crystal	symmetry	case	method	remark	transverse orbital magnetoresistance ratio averaged over three axes for field times mean free path of 100 T nm [%]	transverse orbital magnetoresistance ratio averaged over three axes for field times mean free path of 1000 T nm [%]	three-axis-averaged longitudinal orbital magnetoresistance at Bλ = 100 T·nm [%]	three-axis-averaged longitudinal orbital magnetoresistance at Bλ = 1000 T·nm [%]
tetragonal PtCaAs	I41md, No. 109	r2SCAN structure	r2SCAN + Boltzmann transport with a constant mean free path	not checked against measurements	3.9	82	1.3	14